Computed values

## AlTaO4 (space group Cm), Cm order with 50% unlike pairs
DFT-r2SCAN results
total energy with respect to the Cmc21-ordered phase: -33.12 meV per atom